Relaxed structures from a DFT study of O on C's site near the interface of SiO2 on the polar faces of 4H-SiC

They can include metastable forms and reference structures, such as a clean host or a free molecule. Learned potentials proposed many of the starting structures, and made any amorphous part.

A periodic cell (C181H16O127Si240), relaxed in HSE06:
564
Lattice="10.6704 11.089 0 -11.524 11.089 0 -0.8096 0.6209 25.9901" pbc="T T T"
C 4.096 4.638 0.396
Si 0.604 3.725 0.547
C 3.631 15.729 0.518
C 1.904 2.385 0.615
C -7.925 7.639 0.634
C 3.194 7.665 0.575
C -6.595 12.749 0.647
C -1.15 3.052 0.704
Si 2.727 5.874 0.666
C -4.929 6.867 0.723
C 6.157 6.875 0.687
C -2.814 9.034 0.719
C 8.271 9.046 0.714
C -3.565 12.146 0.747
C 4.51 12.724 0.666
C 0.542 16.398 0.735
C -1.84 6.04 0.807
C 0.187 8.293 0.835
C -5.793 9.833 0.787
C 5.304 9.819 0.806
C -8.789 10.591 0.753
C 2.322 10.556 0.77
C -0.674 11.208 0.787
C 10.418 11.229 0.762
C 7.509 12.125 0.777
C 1.458 13.474 0.779
C -1.515 14.151 0.806
C -4.499 14.997 0.796
C 6.601 14.989 0.815
C -2.339 17.167 0.813
C -0.244 19.396 0.808
C 1.141 5.398 1.024
Si -7.929 14.024 1.191
Si 3.201 13.992 1.247
Si 2.325 16.953 1.179
Si -3.203 7.303 1.338
Si -6.214 8.097 1.34
Si 4.879 8.086 1.327
Si 1.895 8.81 1.339
Si -4.061 10.331 1.28
Si 7.028 10.334 1.302
Si -5.801 16.241 1.274
Si 5.309 16.225 1.315
Si -3.668 18.425 1.348
Si 1.469 19.933 1.342
Si -2.343 4.318 1.403
Si -1.11 9.501 1.398
Si 4.034 11.048 1.377
Si -7.071 11.065 1.357
Si -10.079 11.806 1.364
Si 1.033 11.752 1.393
Si -4.935 13.278 1.361
Si 6.165 13.275 1.389
Si 0.178 14.677 1.399
Si -2.79 15.422 1.401
Si -0.652 17.689 1.441
Si -1.54 20.616 1.376
Si -1.46 1.405 1.487
Si -0.15 6.57 1.479
Si -1.894 12.462 1.512
C -7.926 14.06 3.138
C 2.32 16.945 3.13
C -3.204 7.318 3.231
C -6.219 8.089 3.222
C 4.843 8.052 3.224
C -9.194 8.826 3.23
C 1.926 8.767 3.241
C -4.063 10.323 3.197
C 7.023 10.314 3.212
C -7.07 11.068 3.238
C -10.062 11.793 3.247
C -4.941 13.259 3.245
C 3.19 13.995 3.174
C -5.857 16.225 3.192
C 5.296 16.213 3.212
C -3.659 18.418 3.234
C 0.623 3.65 3.331
C -2.357 4.365 3.276
C -0.203 6.582 3.344
C -1.096 9.527 3.278
C 4.031 11.038 3.256
C 1.045 11.751 3.272
C -1.927 12.487 3.345
C 9.174 12.502 3.327
C 6.158 13.252 3.267
C 0.186 14.704 3.274
C -2.806 15.46 3.271
C -0.653 17.674 3.293
C -1.527 20.629 3.258
O 2.773 5.891 3.551
Si -4.498 8.575 3.832
Si 6.586 8.576 3.847
Si -8.358 12.3 3.845
Si -6.232 14.489 3.845
Si 1.911 15.226 3.827
Si 4.019 17.445 3.829
Si 0.217 1.965 3.904
Si 2.269 4.082 3.876
Si -0.632 4.828 3.904
Si -3.653 5.597 3.859
Si 4.472 6.365 3.923
Si 1.462 7.1 3.947
Si -1.51 7.808 3.914
Si -7.494 9.329 3.862
Si 3.605 9.318 3.885
Si 0.617 10.021 3.892
Si -2.373 10.759 3.908
Si 8.728 10.776 3.898
Si -5.358 11.53 3.862
Si 5.74 11.529 3.878
Si 2.757 12.276 3.868
Si -0.218 12.988 3.929
Si -3.233 13.733 3.897
Si 7.874 13.737 3.899
Si 4.878 14.489 3.859
Si -1.086 15.946 3.897
Si -4.103 16.701 3.857
Si 1.068 18.179 3.85
Si -1.945 18.911 3.887
Si 0.19 21.147 3.87
C -4.508 8.574 5.733
C 6.584 8.574 5.743
C -6.216 14.482 5.746
C 1.914 15.225 5.737
C -4.089 16.694 5.747
C 4.022 17.445 5.731
C 1.064 18.175 5.745
C 0.192 1.896 5.801
C 2.354 4.138 5.768
C -0.67 4.87 5.798
C -3.66 5.606 5.753
C 4.463 6.359 5.778
C 1.489 7.088 5.8
C -1.519 7.821 5.792
C -7.492 9.318 5.756
C 3.606 9.312 5.776
C 0.623 10.034 5.785
C -2.375 10.764 5.786
C 8.72 10.766 5.779
C -5.357 11.516 5.753
C 5.738 11.515 5.766
C -8.344 12.281 5.752
C 2.755 12.271 5.768
C -0.227 12.993 5.801
C -3.23 13.73 5.774
C 7.868 13.731 5.78
C 4.88 14.481 5.756
C -1.085 15.948 5.772
C -1.944 18.908 5.768
C 0.193 21.133 5.767
Si 0.626 3.633 6.377
Si -2.373 4.373 6.383
Si 2.762 5.848 6.423
Si -0.236 6.583 6.399
Si -3.239 7.335 6.369
Si -6.215 8.079 6.367
Si 4.889 8.088 6.401
Si -9.193 8.812 6.383
Si 1.907 8.815 6.42
Si -1.091 9.541 6.41
Si -4.085 10.285 6.395
Si 7.016 10.291 6.399
Si -7.066 11.04 6.385
Si 4.036 11.039 6.402
Si -10.052 11.772 6.4
Si 1.054 11.766 6.41
Si -1.947 12.492 6.389
Si 9.154 12.494 6.388
Si -4.941 13.234 6.378
Si 6.159 13.239 6.384
Si -7.911 13.99 6.403
Si 3.183 13.993 6.394
Si 0.212 14.727 6.382
Si -2.798 15.458 6.374
Si -5.788 16.202 6.384
Si 5.299 16.212 6.364
Si 2.333 16.945 6.383
Si -0.645 17.679 6.369
Si -3.661 18.427 6.365
Si -1.514 20.635 6.394
C -5.375 5.121 8.247
C -3.239 7.341 8.243
C -2.795 15.455 8.25
C -0.64 17.68 8.243
C -3.663 18.43 8.238
C 0.643 3.636 8.262
C -2.373 4.365 8.261
C 2.759 5.851 8.304
C -0.215 6.592 8.267
C -6.213 8.074 8.262
C 4.887 8.076 8.283
C -9.191 8.807 8.274
C 1.907 8.809 8.299
C -1.086 9.545 8.291
C -4.085 10.288 8.286
C 7.013 10.289 8.29
C -7.064 11.031 8.282
C 4.033 11.03 8.296
C -10.044 11.767 8.291
C 1.051 11.767 8.298
C -1.948 12.488 8.259
C 9.146 12.488 8.261
C -4.945 13.223 8.259
C 6.151 13.224 8.265
C -7.909 13.98 8.295
C 3.184 13.983 8.29
C 0.217 14.726 8.259
C -5.797 16.207 8.256
C 2.33 16.94 8.279
C -1.513 20.634 8.278
Si -1.94 6.121 8.834
Si -1.484 14.202 8.85
Si -4.53 14.951 8.841
Si 6.561 14.955 8.841
Si -2.361 17.212 8.824
Si -1.059 3.112 8.852
Si 1.047 5.349 8.922
Si -4.937 6.839 8.89
Si -7.91 7.575 8.913
Si 3.189 7.577 8.933
Si 0.195 8.31 8.915
Si -2.803 9.053 8.905
Si -5.791 9.792 8.919
Si 5.31 9.797 8.932
Si -8.767 10.532 8.913
Si 2.331 10.535 8.928
Si -11.762 11.276 8.906
Si -0.665 11.275 8.914
Si -3.65 12.013 8.916
Si 7.447 12.017 8.919
Si -6.641 12.745 8.943
Si 4.455 12.751 8.946
Si -9.617 13.497 8.926
Si 1.482 13.499 8.928
Si -7.49 15.701 8.93
Si 3.605 15.706 8.919
Si 0.625 16.444 8.91
Si -5.358 17.928 8.897
Si -0.229 19.399 8.897
Si -3.226 20.145 8.902
C -1.045 3.097 10.711
C -1.937 6.125 10.678
C -1.471 14.187 10.708
C -4.54 14.94 10.687
C 6.553 14.941 10.689
C -2.362 17.214 10.67
C 1.051 5.346 10.826
C -4.934 6.835 10.785
C -7.905 7.572 10.817
C 3.194 7.575 10.83
C 0.193 8.301 10.799
C -2.802 9.049 10.797
C -5.789 9.788 10.822
C 5.309 9.791 10.832
C -8.769 10.529 10.8
C 2.327 10.531 10.811
C -11.765 11.279 10.797
C -0.669 11.28 10.802
C -3.645 12.016 10.824
C 7.45 12.017 10.828
C -9.616 13.503 10.83
C 1.48 13.504 10.832
C -7.484 15.702 10.829
C 3.609 15.703 10.824
C 0.624 16.436 10.817
C -5.357 17.924 10.788
C -0.233 19.389 10.786
C -3.228 20.139 10.795
C -6.642 12.742 10.868
C 4.452 12.745 10.872
Si -2.367 4.357 11.093
Si -2.791 15.448 11.091
Si -5.328 5.097 11.389
Si -0.26 6.565 11.4
Si -3.218 7.303 11.388
Si -9.201 8.804 11.414
Si 1.896 8.805 11.425
Si -1.086 9.548 11.398
Si -4.078 10.283 11.436
Si 7.021 10.286 11.442
Si -10.052 11.769 11.405
Si 1.044 11.771 11.413
Si -5.751 16.185 11.39
Si -0.684 17.655 11.393
Si -3.64 18.393 11.387
Si -1.51 20.637 11.392
Si -1.51 1.43 11.455
Si 0.602 3.624 11.458
Si 2.764 5.848 11.457
Si -6.198 8.065 11.462
Si 4.903 8.067 11.469
Si -7.076 11.001 11.478
Si 4.02 11.005 11.485
Si -1.938 12.52 11.455
Si -4.918 13.256 11.451
Si 6.178 13.258 11.454
Si -7.923 13.992 11.5
Si 3.172 13.995 11.503
Si 0.176 14.715 11.457
Si 2.337 16.938 11.452
C -2.359 4.338 12.815
C -2.784 15.429 12.813
C -5.281 5.082 13.268
C -0.286 6.532 13.298
C -3.198 7.269 13.28
C -9.22 8.798 13.287
C 1.878 8.798 13.296
C -1.083 9.559 13.264
C -4.077 10.28 13.322
C 7.021 10.281 13.328
C -10.048 11.768 13.261
C 1.047 11.768 13.268
C -5.704 16.172 13.266
C -0.712 17.622 13.291
C -3.622 18.359 13.279
C -1.507 20.648 13.259
C -1.515 1.453 13.431
C 0.563 3.627 13.407
C 2.786 5.862 13.356
C -6.179 8.056 13.402
C 4.921 8.058 13.406
C -7.078 10.981 13.4
C 4.017 10.983 13.403
C -1.942 12.543 13.431
C -4.902 13.268 13.38
C 6.193 13.268 13.384
C 0.136 14.716 13.409
C 2.357 16.95 13.356
C -7.94 14.011 13.457
C 3.153 14.012 13.464
Si -0.904 4.793 13.843
Si -3.46 5.437 13.79
Si -1.503 7.814 13.842
Si -1.33 15.884 13.841
Si -3.885 16.528 13.789
Si -1.926 18.904 13.839
Si -2.742 2.882 13.874
Si -6.543 6.299 13.92
Si 4.557 6.3 13.918
Si 1.42 7.072 13.894
Si -10.479 10.047 13.877
Si 0.616 10.046 13.884
Si -2.37 10.775 13.929
Si 8.73 10.775 13.929
Si -3.168 13.973 13.872
Si 0.993 18.163 13.889
Si 0.225 1.874 13.99
Si 2.249 4.196 14.029
Si -4.434 8.526 13.955
Si 6.667 8.527 13.959
Si -7.543 9.215 14.029
Si 3.556 9.218 14.033
Si -5.353 11.517 13.957
Si 5.741 11.518 13.963
Si -8.363 12.237 13.958
Si 2.731 12.237 13.967
Si -0.204 12.963 13.996
Si -6.174 14.504 13.956
Si 4.92 14.505 13.96
Si 1.818 15.287 14.04
C -2.378 4.408 15.131
C -2.804 15.498 15.13
H 1.258 7.142 15.34
H 0.831 18.234 15.336
O -6.306 6.161 15.548
O 4.801 6.163 15.545
O -1.559 7.942 15.472
O -10.428 10.212 15.52
O 0.665 10.209 15.528
O -1.979 19.029 15.468
O 0.428 1.656 15.65
O 2.001 4.481 15.641
O -4.107 8.558 15.585
O 6.998 8.556 15.587
O -7.776 8.934 15.645
O 3.327 8.942 15.649
O -2.366 10.509 15.558
O 8.738 10.506 15.559
O -5.448 11.518 15.572
O 5.623 11.518 15.577
O -8.572 12.115 15.587
O 2.519 12.111 15.597
O -6.009 14.718 15.585
O 5.081 14.718 15.59
O -0.001 12.741 15.656
O 1.561 15.571 15.655
Si -2.612 8.998 16.121
Si -3.031 20.084 16.122
H -2.394 4.447 16.216
Si -9.996 11.629 16.212
Si 1.097 11.623 16.224
H -2.821 15.538 16.215
Si -6.333 16.004 16.512
Si 4.754 16.002 16.517
H -0.707 1.741 17.078
Si 2.405 5.135 17.071
O 2.443 6.748 17.072
Si -8.03 8.238 17.103
Si 3.083 8.239 17.104
Si -5.287 11.812 17.135
Si 5.786 11.818 17.14
H -1.118 12.844 17.081
Si 1.967 16.219 17.092
O 2.004 17.833 17.082
O -4.056 12.834 17.321
O 7.011 12.85 17.307
O -7.641 15.666 17.394
O 3.447 15.66 17.401
O -5.248 16.36 17.647
O -4.831 5.269 17.652
O -2.35 8.93 17.688
O -6.619 12.523 17.729
O 4.454 12.52 17.75
O -2.765 20.012 17.689
O -6.574 8.174 17.787
O 4.543 8.168 17.778
O -5.018 10.378 17.848
O 6.076 10.386 17.85
O -9.879 11.483 17.812
O 1.209 11.466 17.825
O -1.096 1.508 17.93
O -1.49 12.622 17.944
O -9.025 9.088 18.054
O 2.092 9.083 18.065
O 1.5 4.575 18.282
O 1.078 15.669 18.326
Si -2.904 13.216 18.386
Si 8.17 13.217 18.369
O -2.387 3.749 18.488
O -2.813 14.838 18.515
Si -5.522 9.048 18.627
Si 5.583 9.051 18.626
O -2.152 6.454 18.689
O -2.579 17.537 18.699
Si -2.715 7.959 18.922
Si -9.624 10.31 18.929
Si 1.475 10.294 18.943
Si -3.128 19.047 18.928
O -4.325 8.042 19.028
O -4.738 19.146 19.04
Si -6.961 13.285 19.118
Si 4.122 13.287 19.141
Si -5.216 5.017 19.247
O -8.523 13.668 19.212
Si -5.647 16.111 19.239
O 2.563 13.681 19.265
O -6.039 14.556 19.393
O 5.055 14.554 19.402
Si -2.397 5.043 19.462
Si -2.833 16.135 19.485
Si 1.895 3.68 19.585
Si 1.459 14.785 19.645
H -6.261 5.913 19.733
O 0.082 9.964 19.68
H -6.697 17.006 19.715
O -0.359 21.099 19.654
O -3.328 12.505 19.776
O 7.732 12.515 19.76
O -6.231 9.547 19.974
O 4.856 9.541 19.965
O 0.542 2.957 20.097
O -3.866 5.2 20.121
O -8.585 10.647 20.146
O -4.308 16.298 20.129
O 2.51 10.643 20.16
O 0.104 14.08 20.18
O -2.061 8.558 20.255
O -6.566 12.241 20.275
O 4.524 12.239 20.293
O -2.453 19.635 20.256
O -1.29 4.809 20.606
Si 4.06 10.745 20.661
Si -7.038 10.753 20.654
O -1.747 15.91 20.651
O 2.461 4.629 20.799
Si -1.006 9.63 20.829
Si -1.429 20.748 20.811
O 2.012 15.723 20.874
Si -0.484 3.539 21.216
O -1.833 10.931 21.32
O 9.221 10.929 21.298
Si -2.83 12.209 21.277
Si 8.241 12.22 21.259
Si -0.938 14.659 21.288
O -1.524 2.412 21.679
O -1.966 13.508 21.732
O 1.065 6.64 21.753
O 0.635 17.759 21.762
Si 1.684 5.184 22.114
O -0.276 8.919 22.091
O -0.648 20.086 22.069
O 4.539 10.634 22.204
O -6.577 10.662 22.205
O -4.158 11.982 22.197
O 6.918 12.018 22.193
Si 1.232 16.307 22.176
O 0.473 4.128 22.39
O -0.01 15.279 22.483
Si 0.18 7.536 22.77
Si -0.212 18.706 22.763
Si 5.619 11.514 23.049
Si -5.455 11.48 23.053
O -1.11 6.65 23.216
O -1.538 17.875 23.224
O 2.594 5.423 23.437
O 2.108 16.547 23.514
O 4.744 12.627 23.793
O -6.26 12.597 23.864
O -2.714 4.408 24.02
O 1.17 7.864 24.033
O 0.752 18.979 24.041
O -2.694 15.555 24.128
O 3.948 8.205 24.242
O -7.276 14.763 24.187
O -1.534 2.012 24.292
O -6.04 6.016 24.323
O -7.133 8.239 24.303
O -4.363 8.194 24.348
O -8.771 10.119 24.328
O 2.352 10.144 24.281
O -4.92 10.582 24.27
O 6.171 10.665 24.297
O -11.112 11.376 24.326
O -8.848 12.671 24.345
O -1.777 13.126 24.346
O 3.738 14.794 24.263
O -6.4 17.111 24.255
O -4.831 19.356 24.292
Si -1.622 5.621 24.359
O -2.373 10.376 24.366
O -0.005 11.271 24.355
O 2.19 12.702 24.407
O -2.793 21.456 24.362
Si -7.757 16.232 24.517
Si -1.93 16.968 24.493
Si 3.257 16.259 24.624
Si 2.45 8.601 24.706
Si -7.398 13.28 24.748
Si 5.331 7.536 24.802
Si -8.649 8.575 24.774
Si 7.322 9.693 24.848
Si 3.664 13.294 24.766
O -0.363 4.763 24.899
Si -5.77 7.522 24.851
Si -3.757 9.651 24.857
Si 1.494 11.343 24.915
Si -9.609 11.355 24.898
Si -1.469 11.637 24.916
Si 9.598 11.67 24.889
Si -2.524 3.101 24.999
Si -2.732 14.219 25.073
O -0.526 16.755 25.316
O -2.362 6.665 25.383
O -4.084 13.246 25.363
O 6.846 13.199 25.372
O -2.969 17.856 25.371
H 1.235 2.798 25.535
H -0.659 8.836 25.733
H -6.626 10.459 25.684
H 4.474 10.45 25.703
H 0.566 14.103 25.676
H -5.275 15.603 25.692
H 5.817 15.594 25.711
H -1.077 19.97 25.704
